DFT results

crystal  symmetry  theory  ε_2 at 0.5 eV excluding the intraband (Drude) term  ε_2 at 0.75 eV excluding the intraband (Drude) term  ε_2 at 1 eV excluding the intraband (Drude) term  ε_2 at 1.25 eV excluding the intraband (Drude) term  ε_2 at 1.5 eV excluding the intraband (Drude) term  ε_2 at 2 eV excluding the intraband (Drude) term
LaCo₂Al₁₀  Cmcm  r2SCAN meta-GGA  75  58  46  39  38  34